DFT results

MoOCl4 on the bare p(2×2)-reconstructed Si(100) surface with buckled dimers, coverage 0.85 per nm², reacted: split into MoOCl2 (on Si) and 2 × Cl (on Si), 2 Mo-Cl bonds opened by HSE06-D3//r2SCAN+rVV10 (remark: the same calculation in r2SCAN+rVV10 missed its lab check; other products may be lower) → adsorption energy with surface reaction, referenced to the gas-phase molecule (exothermic negative) -5.91 eV